First-principles data

We ran r²SCAN on an In atom (bonded to 6 O; 3.02 Å from the defect) at interstitial H (charge -1; as a hydroxyl; nearest metals Zn at 2.3 Å, In at 2.6 Å, Zn at 2.9 Å, In at 2.9 Å and Ga at 2.9 Å) in a-InGaZnO₄ at a low density of 5.53 g/cm³ (remark: not checked against measurements; a learned potential made the glass; metals trap two of the electrons, and in HSE06 such forms are almost never as stable as charge +1; without the cell's charged background, about 0.2 eV higher per unit of positive charge; with the core hole its sign may differ) and found that its initial-state In 1s binding-energy shift (relative to its element's mean in the defect-free film) is -0.56 eV and its initial-state In 1s binding-energy shift (relative to the same atom without the defect) is -0.20 eV.